Computed values

reactant complex of the gas-phase protolysis Pt(MeCp)(CH3)2F + HF → Pt(MeCp)(CH3)F2 + CH4, 2S+1 = 1 by ωB97X-D3(BJ) -> H–C separation for the bond created by the reaction 3.62 Å, H-C Mayer bond order (bond formed by the reaction) 0.00
product complex of the gas-phase protolysis Ru(dmpd)2 + HI → Ru(dmpd)I + Hdmpd, singlet; Hdmpd: 2,4-dimethyl-1,3-pentadiene, dmpd: 2,4-dimethylpentadienyl by ωB97X-D3(BJ) -> H–C separation for the bond created by the reaction 1.10 Å, H-C Mayer bond order (bond formed by the reaction) 0.96